rVV10 predicts that Sn3S2Se4 [P3m1] (+1% uniaxial strain along [0001]) has a lowest zone-center optical phonon frequency (negative if imaginary) of 20.20 cm-1.